TiCo6Si3Ge3 (#156) | rSCAN (remark: doubtful: it includes the strain energy of another functional's geometry) | formation energy: -0.29 eV/atom
KSbS2 (C2/c) | MACE-MPA-0 (machine-learned potential) | formation energy: -0.75 eV/atom
FeAl (#221) | SevenNet-l3i5 (machine-learned potential) | formation energy: -0.37 eV/atom [experimental value: formation enthalpy = -50 kJ/mol (B2)]
BiSb3Se3Te3 (#8) | PBE+D3 | formation energy: -0.23 eV/atom